First-principles data

Compound, Case, Functional, Lattice thermal conductivity along c at 600 K by the Boltzmann equation in HSE06 [W/(m K)]
zircon-type YVO4, temperature: 600, HSE, 5.81